Computed values

Formula & Space group & System & Method & Remark & Result \\
\hline
tungsten disulfide (WS$_{2}$) & - & point defect As$_{S}$ in a sheet, 12.5% As & WC & doubtful & total magnetization of the cell 0.413 μB; maximum atom-resolved spin moment 0.070 μB \\
monoclinic AlIn$_{5}$N$_{6}$ & Cm & point defect Hg$_{In}$ (site 4 of 5), 1 in 15 & revTPSS & doubtful: the moment doesn't fit the electron count, so bands are partly filled on this k-mesh & total magnetization of the cell 0.722 μB; maximum atom-resolved spin moment 0.102 μB \\
tetragonal hafnium titanate (HfTiO$_{4}$) & I$\bar{4}$m2 & point defect Nb$_{Hf}$, 1 in 5 & PBE & doubtful & total magnetization of the cell 0.001 μB; maximum atom-resolved spin moment 0.000 μB \\
monoclinic SnAl$_{4}$O$_{8}$ & C2/m & point defect N$_{O}$ (next to 4 Al), 1 in 24 & PBE & - & total magnetization of the cell 1 μB; maximum atom-resolved spin moment 0.716 μB \\
monoclinic Ge$_{3}$Si & C2/m & point defect Mn$_{Si}$, 1 in 12 & PBE & doubtful & total magnetization of the cell 3.033 μB \\
GST124 (GeSb$_{2}$Te$_{4}$) & - & point defect Cd$_{Sb}$ (site 1 of 2) in a sheet, 1 in 8 & PBE & doubtful & total magnetization of the cell 1 μB \\
trigonal SnHfSSe$_{3}$ & P3m1 & point defect As$_{Se}$ (site 1 of 3), 1 in 12 & PBE & doubtful & total magnetization of the cell 0.204 μB; maximum atom-resolved spin moment 0.059 μB \\
Li4AgCl5 & I4/mmm & Se substituting for Cl (next to 1 Ag and 5 Li), 20% Se & PBE & doubtful & total magnetization of the cell 0.045 μB; maximum atom-resolved spin moment 0.024 μB \\
rock-salt cadmium sulfide & - & point defect Sb$_{S}$, 1 in 16 & PBE & doubtful: the moment doesn't fit the electron count, so bands are partly filled on this k-mesh & total magnetization of the cell 0.756 μB; maximum atom-resolved spin moment 0.104 μB \\
wurtzite magnesium telluride & P6$_{3}$mc & point defect P$_{Te}$, 1 in 18 & PBE & doubtful & total magnetization of the cell 0.001 μB; maximum atom-resolved spin moment 0.000 μB \\
BiSbTe$_{3}$ & - & point defect Pb$_{Sb}$ in a sheet, under +3% of biaxial strain in its plane, 25% Pb & LDA & doubtful: the moment doesn't fit the electron count, so bands are partly filled on this k-mesh & total magnetization of the cell 0.742 μB; maximum atom-resolved spin moment 0.049 μB \\
HfSiC2 & P3m1 & Sb substituting for Si (site 2 of 2), 1 in 8 & PBEsol & - & total magnetization of the cell 0.998 μB; maximum atom-resolved spin moment 0.104 μB \\
rhombohedral GaAl$_{3}$O$_{6}$ & R3 & point defect Sn$_{Al}$ (site 2 of 3), 1 in 12 & RPBE+D3 & - & total magnetization of the cell 0.926 μB; maximum atom-resolved spin moment 0.254 μB \\
monoclinic ZnMgO$_{2}$ & Cm & point defect v$_{Mg}^{×}$ (site 3 of 4), 32-atom cell & r2SCAN & - & total magnetization of the cell 1.999 μB; maximum atom-resolved spin moment 0.439 μB \\
monoclinic Al$_{4}$GaInN$_{6}$ & Cm & point defect v$_{Al}^{×}$ (site 4 of 4), 36-atom cell & PBEsol & - & total magnetization of the cell 3 μB; maximum atom-resolved spin moment 0.445 μB \\
layered MnLi$_{2}$O$_{3}$ & - & point defect P$_{O}$ (site 2 of 2), 1 in 18 & r2SCAN+rVV10 & - & total magnetization of the cell 1 μB; maximum atom-resolved spin moment 2.523 μB \\